| formula | symmetry | method | elastic modulus c11 [GPa] | elastic modulus c12 [GPa] | elastic modulus c13 [GPa] | elastic modulus c22 [GPa] | elastic modulus c23 [GPa] | elastic modulus c33 [GPa] |
|---|---|---|---|---|---|---|---|---|
| SrSiN2 | P21/c | r2SCAN | 143 | 96.9 | 94.6 | 176 | 52.6 | 211 |